With DFT (r2SCAN), we obtain for the (11-20) face of ordered InP0.75As0.25 (space group P3m1) (film 6.3 angstroms in thickness) a calculated smallest direct gap of 1.523 eV.